First-principles data

monoclinic ordered Cs0.5Rb0.5HS in Pm, +0.75% equibiaxial strain in (100) / DFT (r2SCAN) / volume 29.3 Å³ per atom
tetragonal Ba2SeH2 in I4/mmm, -1% equibiaxial strain in (100) / DFT (r2SCAN) (remark: without LO-TO splitting) / highest phonon wavenumber at q = 0 (without LO–TO splitting) 869 1/cm
HfV2WO10 in P4 / PET-OMat-S (machine-learned potential) (remark: without LO-TO splitting) / highest phonon wavenumber at q = 0 (without LO–TO splitting) 953 1/cm
rhombohedral Ta2W4Mo in R-3m / PET-OMat-S (machine-learned potential) / bulk modulus B_0 261 GPa